DFT results

At the DFT-PBEsol level, the (010) surface of ZrTiSi4 [Amm2] (5.4 Å film) shows a DOS within ~0.2 eV of EF of 0.810 states/eV per atom.
According to DFT (LDA), a (110)-oriented film of CoTi (thickness ≈ 8 Å) has a DOS within ~0.2 eV of EF of 0.882 states/eV per atom.
At the DFT-PBE level, the TiHfCN (11-20) surface [R3m, No. 160] (7.8 Å thick film) shows a DOS within ~0.2 eV of EF of 0.274 states/eV per atom.
At the r2SCAN+SOC level, a sheet of MoReS4 [Pm] (1 layer) shows a DOS within ~0.2 eV of EF of 0.469 states/eV per atom.
According to DFT-PBEsol, the 4H-silver (0001) surface [P6_3/mmc, No. 194] (7.3 Å thick film) has a DOS within ~0.2 eV of EF of 0.291 states/eV per atom.
At the r2SCAN+rVV10 level, a 2D form of NbMoSe4 [Cm, No. 8] (2-layer) shows a DOS within ~0.2 eV of EF of 0.550 states/eV per atom.
At the rVV10 level, a sheet of WTe2 [Pmn21] (2 layers) shows a DOS within ~0.2 eV of EF of 0.193 states/eV per atom.
At the PW91 level, ordered Hf0.5Ti0.5Si [P2_1/m, No. 11] shows a DOS within ~0.2 eV of EF of 0.271 states/eV per atom.